rhombohedral As2 In5 P2 Sb1 [R3m, No. 160] | PET-MAD-S 1.6 (machine-learned potential) | lowest ω_opt(Γ) (< 0 if imaginary): 30.47 1/cm | orientation-averaged phonon thermal conductivity at 300 K: 12.70 W m-1 K-1 | phonon thermal conductivity perpendicular to the c-axis at 300 K: 14.11 W m-1 K-1 | lattice thermal conductivity κ_L along c at 300 K: 9.892 W m-1 K-1 | orientation-averaged phonon thermal conductivity at 300 K for isotopically pure material: 12.73 W m-1 K-1
1T-niobium ditelluride [P-3m1, No. 164] | vdW-DF-C09 | lowest ω_opt(Γ) (< 0 if imaginary): 113.6 1/cm
Ga2FeAsS3 [Cm] | MGGAC (remark: not the ground state) | total magnetic moment per atom: 0.71 μ_B/atom
tetragonal Al1 As4 Ga2 In1 [P-42m, No. 111] | DD-r2SCANH | calculated E_gap: 1.37 eV